Calculated properties

- 3-layer-thick MoS2 film with an AbA–CaC–AcA stacking pattern, site letters run upward through the stack, cations lowercase and anions uppercase: DFT-LDA (remark: not checked against measurements) lattice constant (fixed at the monolayer value) 3.120 Å, potential step (top vacuum minus bottom vacuum) 83.4 mV, out-of-plane dipole moment per unit area P_2D (positive upward) 0.738 pC/m
- aqueous cleavage of the Ge-Ge bond of GeH2(GeH3)-GeH3 (a cluster model of germanium) by HO2⁻ (keeping its O-O bond), with 3 extra water molecules treated explicitly, 1 mol L⁻¹ etchant, direct pathway involving no adduct: PBE0-D3(BJ)/SMD//B3LYP-D4 (remark: this method missed its lab check) Gibbs free energy of the reactant complex relative to the separated reactants at 25 °C 19.4 kJ mol⁻¹, Gibbs free energy of the intermediate (bond cleaved, new group on the central atom) relative to the separated reactants at 25 °C 94.6 kJ mol⁻¹, free energy of the hydrogen-transfer transition state TS2 with respect to the isolated reactants at 25 °C 106.1 kJ mol⁻¹, Gibbs free energy of the product complex relative to the separated reactants at 25 °C 49.5 kJ mol⁻¹